Calculated properties

With GW (G₀W₀@PBE), we obtain for rhombohedral LiNaClBr (R3m) (biaxially strained by +3% in the (0001) plane) a computed smallest direct gap of 7.024 eV.
Calculations on monoclinic As2S3 (C2/m) with PBE+D3(BJ) yield a computed smallest direct gap of 1.024 eV. Experimentally, As2S3 (phase not stated) has a smallest direct gap of 2.9 eV (single crystal, 10 K, strong direct-transition edge, optical absorption).